r2SCAN+rVV10//rev-vdW-DF2 predicts that H abstraction from H2O* forming OH* and H* on Ru(0001) functionalized with 2.5 acac per nm² (1.59 nm² cell, acac: acetylacetonate) (remark: not checked against measurements) has a reaction energy for separately adsorbed reactants and products of 0.02 eV.
RPBE//r2SCAN+rVV10 gives the reaction SnCl3* + H* → SnCl2* + HCl(g) (elimination from an adsorbed fragment; the group's Cl leaves with the other site's H) at the two atoms of one dimer (Ge-SnCl3 and Ge-H) on hydrogen-passivated (2×1) reconstruction of the germanium (001) surface, outside the reaction site (2.56 nm² surface cell) (remark: not checked against measurements; the path's product lies well above the lowest; the surface rearranged as it relaxed) a reaction energy to the separated products of 1.54 eV, an energy of reaction to the adsorbed products (desorption not included) of 1.57 eV and an energy cost of desorbing the gaseous product from the surface of -0.03 eV.
optB88-vdW//rev-vdW-DF2 gives the reaction Al(CH3)(Cp)* → Al(Cp)* + CH3* on Al/Cu-terminated θ-CuAl2(101) (remark: this method puts whole depositions too far uphill) a reaction energy for separately adsorbed reactants and products of -0.04 eV.
r2SCAN+rVV10//rev-vdW-DF2 predicts that the reaction SiIN(C(CH3)(NCH3))(CH3)* → SiN(C(CH3)(NCH3))(CH3)* + I* on Ni/Si-terminated NiSi(010) (axes b < a < c) (remark: not checked against measurements) has a reaction energy for separately adsorbed reactants and products of -0.32 eV.
r2SCAN+rVV10//rev-vdW-DF2 gives the elementary step CH2CH* + O* → CH2C* + OH* on Rh(100) (remark: not checked against measurements) a reaction energy for separately adsorbed reactants and products of -0.40 eV.
RPBE//rev-vdW-DF2 predicts that the reaction AlH(CH3)2* → AlH(CH3)* + CH3* on Al-terminated RuAl(100) precovered with 5.6 Cl per nm² (1.07 nm² cell) (remark: this method puts whole depositions too far uphill; the search may have missed a lower arrangement of the layer) has a reaction energy for separately adsorbed reactants and products of -0.08 eV.
RPBE//rev-vdW-DF2 predicts that the surface reaction H2(ad) → 2 H(ad) on Ir(111) with coadsorbed CO (7.8 nm⁻²) (surface cell area 1.03 nm²) (remark: not checked against measurements) has a reaction energy for separately adsorbed reactants and products of -0.37 eV.
RPBE//rev-vdW-DF2 gives the reaction CH2CHCH2O* + O* → CH2CHCHO* + OH* on Ni(111) (remark: not checked against measurements) a reaction energy for separately adsorbed reactants and products of -0.21 eV.
RPBE//rev-vdW-DF2 predicts that the reaction Al(C2H5)2* → Al(C2H5)* + C2H5* on Al-terminated Ni2Al3(10-11) (remark: this method puts whole depositions too far uphill) has a reaction energy for separately adsorbed reactants and products of -0.80 eV.
optB88-vdW//rev-vdW-DF2 predicts that the reaction Me-amd* → CH3CNCH3* + CH3N* on Sc/Si-terminated ScSi(010) (axes c < a < b) (Me-amd: N,N'-dimethylacetamidinate) (remark: not checked against measurements) has a reaction energy for separately adsorbed reactants and products of 0.73 eV.
optB88-vdW//rev-vdW-DF2 predicts that the reaction Hf(CH3O)(MeCp)2(CH2)* → Hf(CH3O)(MeCp)2* + CH2* on Hf/N-terminated HfN(100) (remark: this method puts whole depositions too far uphill) has a reaction energy for separately adsorbed reactants and products of 0.51 eV.
optB88-vdW//rev-vdW-DF2 gives cleavage of iodine from surface-bound AlHI, with AlH and I both staying adsorbed, on NiAl(100) terminated by aluminum (remark: this method puts whole depositions too far uphill) a reaction energy for separately adsorbed reactants and products of -0.53 eV.
PBE0-D3(BJ) on r2SCAN+rVV10 geometries gives the reaction Sr-O + NH3 → Sr-NH2 + H-O of one molecule with one Sr-O bond in SrTiO3 with an amorphous structure (d(Sr–O) = 2.61 Å, bond selected for a low-lying product, attacked Sr 8-fold coordinated by O, leaving O bonded to 1 Ti and 3 Sr, angles 87°, 104°, 159° to the bond) (remark: the same calculation in r2SCAN+rVV10 missed its lab check on reaction energies; a learned potential made the glass; other bonds change too; the search is unsure in glasses with a metal; the attacked bond doesn't fully break) an energy of the product minus that of the free molecule plus the empty glass of -0.07 eV.
r2SCAN+rVV10 predicts that the etch step (*Ge)GeF3 + F(g) → *Ge• + GeF4(g) (F• breaking the last Ge-Ge back bond; once the site has reacted with 2 F2) on Si0.5Ge0.5(100) (2×1) reconstruction with one F on each atom of the dimers (1.22 nm² surface cell) (remark: not checked against measurements; one random arrangement of the alloy; other bonds change too) has a reaction energy ΔE = E(separated products) − E(separated reactants) of -2.67 eV, a reaction energy from the separated reactants to the adsorbed products, before desorption of -3.32 eV and a desorption energy of the gaseous reaction product of 0.65 eV.
optB88-vdW//rev-vdW-DF2 predicts that the reaction Pt(Cp)* → Pt* + (Cp)* on Pt(111) (remark: this method puts whole depositions too far uphill) has a reaction energy for separately adsorbed reactants and products of 0.13 eV.
HSE06-D3(BJ)//r2SCAN+rVV10 gives the etch step (*O)SiF3 + ClF3(g) → *OClF2 + SiF4(g) (ClF3 breaking the last Si-O back bond; once the site has reacted with 2 HF) on α-cristobalite SiO2(101) with a surface F concentration of 4.9 × 10¹⁴ atoms/cm² (1.63 nm² surface cell) (remark: not checked against measurements; other bonds change too) a reaction energy ΔEr (free reactants → free products) of -0.04 eV and a reaction energy from separated reactants to adsorbed products of -0.28 eV.
optB88-vdW//rev-vdW-DF2 predicts that the reaction H2* + Br* → HBr* + H* on Mo(321) precovered with 7.2 Br per nm² (1.11 nm² cell) (remark: not checked against measurements) has a reaction energy for separately adsorbed reactants and products of 0.82 eV.
optB88-vdW//rev-vdW-DF2 gives AlH3Cl(ads) → AlH3(ads) + Cl(ads) on Al-terminated D023-ZrAl3(110) (remark: this method puts whole depositions too far uphill) a reaction energy for separately adsorbed reactants and products of -0.35 eV.
RPBE//rev-vdW-DF2 predicts that the H-transfer step from adsorbed CH3CH(CH3)OH to the Co(0001) surface, CH3CH(CH3)OH* → CH3CH(CH3)O* + H* (remark: not checked against measurements) has a reaction energy for separately adsorbed reactants and products of -0.53 eV.
RPBE//r2SCAN+rVV10 gives the etch step (*C)3Si• + CCl4(g) → (*C)3SiCl + CCl3(g) (the dangling bond taking Cl from CCl4) on 4H-SiC(0001) slab whose top-layer Si atoms are each capped with a single H (0.98 nm² surface cell) (remark: not checked against measurements; on the hexagonally stacked one of this polytype's two terraces) a reaction energy ΔEr (free reactants → free products) of -1.64 eV, a reaction energy from separated reactants to adsorbed products of -1.50 eV and an energy required to desorb the volatile reaction product of -0.13 eV.
RPBE//rev-vdW-DF2 gives the reaction SiF* → F* + Si* on Si-terminated tetragonal WSi2(112) precovered with 12.1 O per nm² (surface cell area 1.24 nm²) (remark: not checked against measurements; the surface itself rearranges; the layer rearranges into a higher form than its reference, and a lower one may exist; an adsorbed state may be short-lived; may include a further rebuilding of the surface) a reaction energy for separately adsorbed reactants and products of -0.38 eV.
rev-vdW-DF2//r2SCAN+rVV10 gives the etch step F(g) → F (on the site's own Si), with the surface's Si-Si parted (the first reaction of F• near the Si-Si dimer bond of (*Si)2(*SiF)SiF; biaxially strained by -2%) on Si(100)-(2×1), with one F on each dimer atom (1.14 nm² cell) (remark: not checked against measurements) an energy of the product state with respect to the non-interacting reactants of -3.86 eV.
r2SCAN on r2SCAN+rVV10 geometries predicts that the reaction La-O + HCl → La-Cl + H-O of one molecule with one La-O bond in La2Si2O7 with an amorphous structure (one typical site: 2.51 Å bond, attacked La with 7 O neighbors, leaving O with 1 Si and 2 La neighbors, angles to the bond 97° and 136°) (remark: the same calculation in r2SCAN+rVV10 missed its lab check on reaction energies; a learned potential made the glass; other bonds change too; the search is unsure in glasses with a metal; the molecule falls apart with no barrier; the attacked bond doesn't fully break; includes a lasting rearrangement of the glass) has an energy of the product minus that of the free molecule plus the empty glass of 0.50 eV.
optB88-vdW//rev-vdW-DF2 predicts that Si2H6(a) → 2 SiH3(a) over the Si/Ti-terminated Ti5Si3(0001) facet (remark: not checked against measurements; the program warned about an electronic state) has a reaction energy for separately adsorbed reactants and products of -1.69 eV.
rev-vdW-DF2//r2SCAN+rVV10 predicts that the reaction Ga(CH3)2* → GaCH3* + CH3* (decomposition of an adsorbed fragment; the group's CH3 moves to a surface Al atom that is three or more bonds from its site, and its Ga atom bonds to a surface As atom that is two bonds from its site) at two bonded surface atoms (Al-CH3 and As-Ga(CH3)2) on otherwise clean AlAs(110) surface (1.36 nm² surface cell) (remark: not checked against measurements) has a reaction energy of 0.43 eV and a reaction energy to the product at the most stable site found of -0.02 eV.
optB88-vdW//rev-vdW-DF2 gives CHCHCHCHCH* dissociation into CHCHCH* and C2H2* on the Co/Si-terminated CoSi2(110) surface (remark: not checked against measurements) a reaction energy for separately adsorbed reactants and products of -0.90 eV.
PBE0-D3(BJ) on r2SCAN+rVV10 geometries predicts that the reaction Mg-O + HF → Mg-F + H-O of one molecule with one Mg-O bond in CaMgSi2O6 with an amorphous structure (mean value for 3 representative bonds) (remark: the same calculation in r2SCAN+rVV10 missed its lab check on reaction energies; a learned potential made the glass; the search is unsure in glasses with a metal; many such bonds gave no path; at some sites the attacked bond doesn't fully break) has an energy of the product minus that of the free molecule plus the empty glass of -0.43 eV.
RPBE//rev-vdW-DF2 gives the reaction Hf(MeCp)* → Hf(cyclo[C(CH2)CHCHCHCH])* + H* on Si-terminated HfSi(210) (axes b < c < a) (remark: this method puts whole depositions too far uphill) a reaction energy for separately adsorbed reactants and products of 0.21 eV.
RPBE//rev-vdW-DF2 predicts that Si2Cl6* → SiCl2SiCl3* + Cl* on the Si/Ti-terminated C54-TiSi2(131) surface (lattice parameters a < b < c) (remark: not checked against measurements) has a reaction energy for separately adsorbed reactants and products of -2.32 eV.
rev-vdW-DF2//r2SCAN+rVV10 gives the reaction Ta(NMe2)5 → Ta(NMe2)4* + NMe2* (dissociative adsorption) on unpassivated W(110) surface (1.13 nm² surface cell) (remark: not checked against measurements) a reaction energy relative to the separated reactants, product at the best site found of -4.03 eV.
HSE06-D3(BJ)//r2SCAN+rVV10 predicts that the reaction O-H* + O-Ti(OMe)3* → (O)2Ti(OMe)2* + MeOH (later ligand exchange; following O-H* + Ti(OMe)4 → O-Ti(OMe)3* + MeOH; the grafted Ti is bonded to one O and one OH of the surface) on hydroxylated (001) surface of anatase TiO2, bearing 4.7 terminal OH groups per square nanometre (1.28 nm² surface cell) (remark: not checked against measurements; may be largely strain) has an energy of reaction to the adsorbed products (desorption not included) of 0.80 eV.
RPBE//rev-vdW-DF2 predicts that the reaction AlH(iPr-amd)* → AlH* + iPr-amd* on Al/Cu-terminated η2-CuAl(001) (axes b < c < a) (iPr-amd: N,N'-diisopropylacetamidinate) (remark: this method puts whole depositions too far uphill) has a reaction energy for separately adsorbed reactants and products of -0.37 eV.